Calculated properties

According to r²SCAN, Si substituting for Al in theta-aluminum(III) oxide (charge +1, Cs symmetry, atom: the defect's Si, with 4 O as neighbours) has an on-site force constant (stiffest axis, with all other atoms held) of 47.9 eV/Å², an on-site force constant (middle axis, with all other atoms held) of 44.5 eV/Å² and an on-site force constant (softest axis, with all other atoms held) of 37.6 eV/Å².
At the r²SCAN level, a complex of Ti substituting for Si and a C-on-Si antisite in 4H-carborundum (4H polytype, charge -1, C1 symmetry, atom: the defect's C, with 4 C as neighbours) shows an on-site force constant (stiffest axis, with all other atoms held) of 24.2 eV/Å², an on-site force constant (middle axis, with all other atoms held) of 20.4 eV/Å² and an on-site force constant (softest axis, with all other atoms held) of 19.7 eV/Å².
At the r²SCAN level, O on As's site next to interstitial H in zinc-blende GaAs (space group F-43m) (charge 0, C3v symmetry, atom: the defect's H, with 1 Ga as neighbours) (remark: the cell may be too small) shows an on-site force constant (stiffest axis, with all other atoms held) of 16.0 eV/Å², an on-site force constant (middle axis, with all other atoms held) of 0.73 eV/Å², an on-site force constant (softest axis, with all other atoms held) of 0.72 eV/Å² and a harmonic zero-point energy with H less that with D of 53 meV.
At the r²SCAN level, N on O's site next to N on O's site in monoclinic ZrO2 (space group P21/c) (charge +2, at a 3-fold site of O, C1 symmetry, atom: the other of the defect's two N, with 1 N and 2 Zr as neighbours) (remark: the ground state's spin is unsure) shows an on-site force constant (stiffest axis, with all other atoms held) of 56.3 eV/Å², an on-site force constant (middle axis, with all other atoms held) of 12.6 eV/Å² and an on-site force constant (softest axis, with all other atoms held) of 5.02 eV/Å².
At the r²SCAN level, B on Ga's site next to a vacancy of N in wurtzite GaN (space group P63mc) (charge +3, Cs symmetry, atom: the defect's B, with 3 N as neighbours) shows an on-site force constant (stiffest axis, with all other atoms held) of 27.4 eV/Å², an on-site force constant (middle axis, with all other atoms held) of 26.0 eV/Å² and an on-site force constant (softest axis, with all other atoms held) of 18.0 eV/Å².